Computed values

formula; space group; theory; remark; mixing energy relative to Ba2GeSe4 and Sr2GeSe4 in the P21/m structure [meV per atom]
monoclinic ordered Ba0.5Sr1.5GeSe4; Pm; r2SCAN meta-GGA; doubtful: the cell and its end members may not have kept one structure; 11.45